Calculated properties

[r2SCAN] Al2Zr5C3(01-12) in R-3m: surface energy = 1.80 J/m2
[r2SCAN] Ba6Ni5O15 in R32, (01-12) surface: surface energy = 1.01 J/m2
[r2SCAN] Sr3SiO5(101) in I4/mcm: surface energy = 1.04 J/m2
[r2SCAN+D4] As2TeS6 in C2/m, (110) surface: surface energy = 0.17 J/m2
[r2SCAN] Al4Nb2Tb(101) in I4/mmm: surface energy = 1.84 J/m2
[r2SCAN+rVV10] Ga2Co3Ge2(100) in Immm: surface energy = 1.57 J/m2
[r2SCAN] Ga24Nb7Zr(100) in P4/mmm: surface energy = 1.60 J/m2
[r2SCAN] anilite Cu7S4(010): surface energy = 0.41 J/m2